{"compound": "hexagonal NbCrGaC", "space_group": "P6_3mc", "method": "SevenNet-l3i5 (machine-learned potential)", "bulk modulus B0 [GPa]": 168}
{"compound": "orthorhombic ordered ZrTe0.5Se0.5", "space_group": "Amm2", "method": "r2SCAN meta-GGA", "bulk modulus B0 [GPa]": 106}
{"compound": "orthorhombic ordered Al0.25In0.75N", "space_group": "Amm2", "method": "PET-MAD-S 1.6 (machine-learned potential)", "bulk modulus B0 [GPa]": 143}
{"compound": "monoclinic MgCd2S2Te", "space_group": "Cm", "method": "r2SCAN meta-GGA", "bulk modulus B0 [GPa]": 52}